Simulation summary

Compound; Case; Functional; Remark; Mean formation energy per adsorbate at 0.7 per nm², referenced to CH4(g), H2O(g), NH3(g) and H2(g) [eV]; Mean formation energy per adsorbate at 1.3 per nm², referenced to CH4(g), H2O(g), NH3(g) and H2(g) [eV]; Mean formation energy per adsorbate at 2.0 per nm², referenced to CH4(g), H2O(g), NH3(g) and H2(g) [eV]; Mean formation energy per adsorbate at 2.7 per nm², referenced to CH4(g), H2O(g), NH3(g) and H2(g) [eV]; Mean formation energy per adsorbate at 3.3 per nm², referenced to CH4(g), H2O(g), NH3(g) and H2(g) [eV]; Mean formation energy per adsorbate at 4.0 per nm², referenced to CH4(g), H2O(g), NH3(g) and H2(g) [eV]
adlayer of dmap on Al-terminated NiAl(100); 1.49 nm² cell, dmap: 1-dimethylamino-2-propoxide; rev-vdW-DF2; not checked against measurements; 1.80; 1.89; 2.01; 2.17; 2.47; 2.63